| compound | theory | remark | energy of the substitutional Bi above the most stable state of Bi there [eV] | energy of the pair of substitutional Bi and a vacancy on Cu sites above the most stable state of Bi there [eV] |
|---|---|---|---|---|
| Bi diffusion along the Σ3(111)[1-10] symmetric tilt GB in fcc Cu | DFT (PBEsol) | the same calculation in r2SCAN missed its lab check | 0.00 | 0.62 |